Calculated properties

r2SCAN+rVV10 predicts that a surface Si atom (bonded to 3 Si, and to V of the adsorbate; 0.1 Å above the adsorbate-free surface's top heavy atom) beside the adsorbed product of the step Si-H* + V(NMe2)4 → Si-V(NMe2)3* + HNMe2 on H-covered Si(100)-p(2×1) with all dimers doubly occupied (one H per dimer Si) (at a coverage of 0.85/nm²) (remark: the product may have lower forms) has a shortest Si–Si bond length of 2.37 Å, a length of the longest silicon–silicon bond of 2.41 Å and a Si–V bond length to the adsorbate of 2.55 Å.